| Compound | Symmetry | Case | Method | Remark | Result |
|---|---|---|---|---|---|
| Pt$_{2}$AgIn | P4/mmm, No. 123 | - | DFT-PBEsol | - | lowest zone-center optical phonon frequency (negative if imaginary) 95.39 cm-1 |
| K2PtC2 | P-3m1 | +3% biaxial strain in the (11-20) plane | PET-OMat-S (machine-learned potential) | - | lowest zone-center optical phonon frequency (negative if imaginary) 45.58 cm-1 |
| Fe2PtNi2 | Cm | - | MACE-MPA-0 (machine-learned potential) | - | lowest zone-center optical phonon frequency (negative if imaginary) 103.5 cm-1 |
| IrSe$_{2}$ (iridium(IV) selenide) | P$\bar{3}$m1, No. 164 | (0001) plane strained biaxially by +2.4% | PBE+D3(BJ) | - | lowest zone-center optical phonon frequency (negative if imaginary) 147.1 cm-1 |
| cubic rhodium monosilicide | P2$_{1}$3, No. 198 | - | DFT-PBE | - | lowest zone-center optical phonon frequency (negative if imaginary) 101.5 cm-1 |
| ordered Mg$_{0.5}$Zn$_{0.5}$O | R$\bar{3}$m, No. 166 | -1.2% [0001] uniaxial strain | DFT-PBE | - | lowest zone-center optical phonon frequency (negative if imaginary) 157.8 cm-1; mean electronic dielectric constant ε$_{∞}$ 4.053 |
| ordered GeS$_{0.5}$Se$_{0.5}$ | - | freestanding sheet | CHGNet 0.3.0 (machine-learned potential) | doubtful: it relaxed to a cell whose proportions differ from the given one's by over 8% | lowest zone-center optical phonon frequency (negative if imaginary) 60.90 cm-1 |
| alpha-GeTe | R3m | at 1.5 GPa | DFT-r2SCAN | - | lowest zone-center optical phonon frequency (negative if imaginary) 98.15 cm-1 |
| Sr$_{2}$ZrNbO$_{6}$ | P4/mmm, No. 123 | - | SevenNet-0 (machine-learned potential) | - | lowest zone-center optical phonon frequency (negative if imaginary) -38.63 cm-1 |
| In$_{7}$As$_{3}$PSb$_{3}$ | P1, No. 1 | - | PET-OMat-S+D3(BJ) (machine-learned potential) | - | lowest zone-center optical phonon frequency (negative if imaginary) 44.26 cm-1 |
| rock-salt ScN | Fm-3m | +2.4% biaxial strain in the (001) plane | PET-MAD-S 1.6 (machine-learned potential) | - | lowest zone-center optical phonon frequency (negative if imaginary) 293.4 cm-1 |
| Sc2InGaO6 | R3 | - | DFT-PBEsol | - | lowest zone-center optical phonon frequency (negative if imaginary) 161.3 cm-1; mean electronic dielectric constant ε$_{∞}$ 4.727; isotropically averaged refractive index n(λ → ∞) 2.174; n$_{e}$ − n$_{o}$ -0.074 |